DFT results

* clean (110)-oriented RuAl surface, surface Ru atom (bonded to 6 Al and 4 Ru, and to C and O of the adsorbate; level with the adsorbate-free surface's top heavy atom) beside intact adsorbed acetone, coverage 1.00 per nm²: RPBE ΔSCF on r2SCAN+rVV10 geometries (remark: its lab check passed, but had no case like this) core-level Ru 3d5/2 binding-energy shift (relative to the substrate's own line) 0.47 eV